With GGA-PBE, we obtain for Sc3TlN (Pm-3m, cubic) a net spin moment of 0.00 Bohr magnetons per atom.
With r2SCAN meta-GGA, we obtain for K3Ag3F13 (P-1, triclinic) (remark: the magnetic order is undecided) a net spin moment of 0.05 Bohr magnetons per atom.
With r2SCAN+rVV10, we obtain for BaNi2Ge2 (I4/mmm, tetragonal) a net spin moment of 0.00 Bohr magnetons per atom.
With HSE06 hybrid DFT, we obtain for Rb2TiF6 (Fm-3m) a net spin moment of 0.00 Bohr magnetons per atom.
Calculations on K3NiF6 (I4/m, tetragonal) with r2SCAN+U (remark: the magnetic order is undecided) yield a net spin moment of 0.10 Bohr magnetons per atom.
With GGA-PBE, we obtain for TiV2Cr (F-43m, cubic) a net spin moment of 0.00 Bohr magnetons per atom.
Calculations on cubic Sr2NiOsO6 with r2SCAN meta-GGA yield a net spin moment of 0.40 Bohr magnetons per atom.
With r2SCAN+rVV10, we obtain for Li6Ca2N (P4/mmm) a net spin moment of 0.00 Bohr magnetons per atom.
With HSE06+D3, we obtain for Sr3Fe2O5 (Immm) a net spin moment of 0.00 Bohr magnetons per atom.
With GGA-PBE, we obtain for δ-TiH2 (Fm-3m, cubic) a net spin moment of 0.00 Bohr magnetons per atom.
Calculations on NaPdGe (I-42m, tetragonal) with r2SCAN meta-GGA yield a net spin moment of 0.00 Bohr magnetons per atom.
Calculations on MnO(OH) (C2/c, monoclinic) with r2SCAN+U (remark: the magnetic order is undecided) yield a net spin moment of 1.00 Bohr magnetons per atom.